crystal, space group, case, theory, remark, formation enthalpy [eV]
lanthanum yttrium gold silicide (LaYAuSi3), No. 69, "Si_Au[0], 24-site supercell, all Δμ = 0 relative to the elemental phases", r²SCAN+SOC, doubtful: it includes the strain energy of another functional's geometry, 1.55
thallium lead hafnium selenide (Tl2PbHfSe4), No. 15, "Tl_Pb[0], 32-site supercell, all Δμ = 0 relative to the elemental phases", PET-OMAD-S (machine-learned potential), -, 0.57
InGa6P3As4, P1, "neutral As vacancy (site 1 of 4), 28-atom cell, from the pure elements", hybrid DFT (HSE06), doubtful: it includes the strain energy of another functional's geometry, 3.81
SSe3TeZn5, No. 8, "F_i[0], 30-site supercell, all Δμ = 0 relative to the elemental phases", DFT (r2SCAN), -, -2.17
Ge2SSnTe2, No. 156, "V_Sn[0], 24-site supercell, all Δμ = 0 relative to the elemental phases", DFT (r2SCAN), -, 0.72
CuF3, -, "neutral F vacancy in a sheet, 32-atom cell, F-rich", SevenNet-0 (machine-learned potential), -, 0.77
Y2RuPt3Ga4 intermetallic, No. 115, "V_Ga[0] (site 1 of 3), 30-site supercell, all Δμ = 0 relative to the elemental phases", PET-OMAD-S (machine-learned potential), -, 1.57
AuGeAs2, I-42d, "neutral Au vacancy, 32-atom cell, from the pure elements", r²SCAN+rVV10, -, 0.98
BrPoSc, No. 59, "V_Br[0], 24-site supercell, all Δμ = 0 relative to the elemental phases", rVV10, -, 3.44
tantalum tungsten molybdenum sulfide (Ta2WMo2S10), -, "W_Ta[0] (site 1 of 2) in a sheet, 30-site supercell, all Δμ = 0 relative to the elemental phases", PET-OMat-S (machine-learned potential), -, 0.60
HfRh2Ag intermetallic, No. 123, "V_Ag[0], 32-site supercell, all Δμ = 0 relative to the elemental phases", DFT (r2SCAN), -, 1.82
Sr2Ag5Ga3, P-4m2, "neutral Sr vacancy, 30-atom cell, from the pure elements", DFT (LDA), doubtful: it includes the strain energy of another functional's geometry, 3.90
Ca3Ga4Al2 intermetallic, No. 12, "V_Ga[0] (4-fold site), 27-site supercell, all Δμ = 0 relative to the elemental phases", DFT-PBEsol, -, 1.53
Cd3Sn3WO12, R3, "neutral Sn vacancy, 38-atom cell, from the pure elements", AM05, doubtful: it includes the strain energy of another functional's geometry, 10.55
InGa5P6, P-4m2, "neutral Ga-on-P antisite (site 2 of 3), 24-atom cell, from the pure elements", PET-OMat-S+D3(BJ) (machine-learned potential), -, 2.05
In2GaAlSb4, P-4m2, "neutral Al vacancy, 32-atom cell, from the pure elements", DFT-PBEsol, doubtful, 1.85
Sc3FeGa3Sn2 intermetallic, No. 189, "Fe_Sn[0], 27-site supercell, all Δμ = 0 relative to the elemental phases", DFT-PBEsol, -, 1.89
SrTaIr2Al intermetallic, No. 119, "Al_Ir[0], 25-site supercell, all Δμ = 0 relative to the elemental phases", PET-MAD-S 1.6 (machine-learned potential), -, 1.79
Ag2STe, No. 36, "V_Ag[0] (next to 2 S), 32-site supercell, all Δμ = 0 relative to the elemental phases", r²SCAN+D4, doubtful: it includes the strain energy of another functional's geometry, 0.16
GaGeNi2O6, No. 146, "V_O[0] (site 1 of 2), 40-site supercell, all Δμ = 0 relative to the elemental phases", OFR2, doubtful: it includes the strain energy of another functional's geometry, 3.36
Co3Cu3Te8, R-3m, "neutral Co vacancy, 28-atom cell, from the pure elements", DFT (LDA), doubtful: it includes the strain energy of another functional's geometry, 1.10
ScZnRhO4, Imma, "neutral Zn-on-Sc antisite, 28-atom cell, from the pure elements", r²SCAN+rVV10, -, 6.27
MgSc5Pt4 intermetallic, No. 123, "V_Mg[0], 40-site supercell, all Δμ = 0 relative to the elemental phases", DFT-PBEsol, doubtful, 1.36
Nb2MoRu intermetallic, No. 123, "V_Mo[0], 32-site supercell, all Δμ = 0 relative to the elemental phases", DFT-PBEsol, -, 2.35